Calculated properties

## Ni substituting for one W atom at a depth of 1.5 Å in W(100)
BEEF-vdW on rescaled rev-vdW-DF2 geometries results
remark: the same calculation in rev-vdW-DF2 missed its lab check on pure metals
substitution energy relative to bulk W and ferromagnetic bulk Ni: 0.89 eV
impurity segregation energy, E(this site) − E(same site type 4.6 Å deep): -0.28 eV

## Si-O bond-breaking step in wet etching of SiO2 (modeled by the Si(OH)F2-OSi(OH)3 cluster) by liquid water, 3 further explicit waters, in pure water, associative path
r2SCAN-D4/SMD//B3LYP-D4 results
remark: this method missed its lab check; the change with temperature is unreliable
log10 of the reaction rate per bond in 1/s from the Eyring equation for pure water at 80 °C: 6.4
log10 of the reaction rate per bond in 1/s from the Eyring equation for pure water at 160 °C: 6.1

## free-standing (-111) slab of monoclinic (P21/c) HfO2 with 6 cation layers, bare, doped with 1 Ti for Hf per 44 Å² cell, dopants in the middle layers
PBEsol on r2SCAN+rVV10 geometries results
remark: not checked against measurements
doping reaction energy (reactant: rutile TiO2, by-product: monoclinic HfO2): 0.280 eV per Ti
magnitude of the change in the vacuum-level step ΔE_vac due to doping: 0.10 eV

## β-Ga2O3 (No. 12), C_O–H_i, charge 0, spin 1/2, on the O site with 3 Ga at a mean 1.91 Å, about Cs symmetry, nucleus: Ga with 3 O at 1.84 to 1.88 Å and 1 C at 1.91 Å, 1.91 Å from the atom with the most spin
r2SCAN on HSE06 geometries results
remark: this charge is never the stable one; the isotropic part lacks core polarization; in a test radical the isotropic part was over 25% off the all-electron value
Fermi contact term for ⁶⁹Ga: -150 MHz
dipolar hyperfine coupling T(⁶⁹Ga) (A∥ = A_iso + 2T): 3.53 MHz

## amorphous Al2O3 with 7.2 OH per nm², reaction O-[C3H9Si]* + MoCp2H2 → O-MoH(C5H5)2* + [C3H9Si]H (MoCp2H2 = bis(cyclopentadienyl)dihydridomolybdenum) at a full inhibitor layer of (dimethylamino)trimethylsilane (bound by SiMe3(NMe2) + H* → SiC3H9* + C2H7N; 2.7 per nm²), 1.11 nm² cell
r2SCAN+rVV10 results
remark: not checked against measurements; from a constrained structure, not a true saddle; one patch of a glass that a learned potential made; the slab has a lower form
transition-state level, with the zero of energy at the separated reactants: 2.82 eV
activation energy from the adsorbed state: 3.46 eV

## gas-phase reaction BiH2I → BiH2 + I
a collision-limit estimate on PBE0-D3(BJ) results
remark: not checked against measurements
log10 of the upper limit to the high-pressure-limit rate constant (s⁻¹) at 200 °C: -6.4
log10 of the upper limit to the high-pressure-limit rate constant (s⁻¹) at 300 °C: -2.5
log10 of the upper limit to the high-pressure-limit rate constant (s⁻¹) at 400 °C: 0.1

## MoI4* + SiI3* → MoI3* + SiI4* step on the (110) surface of Mo3Si with Si termination
optB88-vdW//rev-vdW-DF2 results
remark: this method puts whole depositions too far uphill
ΔE_rxn (species adsorbed separately): -0.25 eV

## the asymmetric 48.6° grain boundary (2 -5 0)/(-14 -1 8) (Σ87) in fluorite CoSi2
RPBE results
remark: not checked against measurements
γGB: 1.17 J/m2

## Lu4Rh7Ge6 (No. 229)
DFT-r2SCAN results
unit cell dimension a: 8.258 angstrom
experiment: a = 8.243 Å (U4Re7Si6 type)

## amorphous SiO2 network averaging 1/6 OH group per Si atom (model stoichiometry Si36O75H6), reaction Si-O + HCl → Si-Cl + H-O of one molecule with one Si-O bond, at one 1.64 Å bond picked as typical, with the attacked Si bonded to 4 O, and the leaving O to 2 Si at an angle of 132° to the bond
PBE0-D3(BJ) on r2SCAN+rVV10 geometries results
remark: the same calculation in r2SCAN+rVV10 missed its lab check on reaction energies; the glass is a bond-switching model; includes a lasting rearrangement of the glass
reaction energy ΔE referenced to the isolated molecule and the bare glass, negative if favorable: 0.59 eV

## gas-phase reaction TeEt2 + NH3 → TeEt(NH2) + C2H6
transition-state theory on ωB97M(2)//PBE0-D3(BJ) results
remark: not checked against measurements; the barrier from the reactants' complex may be much higher
lg(k′/s⁻¹) at 200 °C and 100 Pa coreactant partial pressure, pseudo-first-order: -29.9
lg(k′/s⁻¹) at 300 °C and 100 Pa coreactant partial pressure, pseudo-first-order: -24.1
lg(k′/s⁻¹) at 400 °C and 100 Pa coreactant partial pressure, pseudo-first-order: -20.1

## Pt2Al3 (No. 164), Pt_i, in an open site, not as a dumbbell, lowest such form found
RPBE + dilute-defect thermodynamics results
remark: not checked against measurements
effective formation energy at 300 °C in the stoichiometric crystal: 1.37 eV
effective defect formation energy E_f,eff from the local Arrhenius slope of concentration at 300 °C, off-stoichiometric with 0.2 at.% excess Al: 2.34 eV
effective defect formation energy E_f,eff from the local Arrhenius slope of concentration at 300 °C, off-stoichiometric with 0.2 at.% excess Pt: 0.00 eV